DFT results

Q: What does HSE give for Mo-site vanadium (next to 4 Nb and 4 W) in Nb3W2Mo4 (space group P-3m1, trigonal) (1 in 16)?
A: The energy of substitution is 0.14 eV.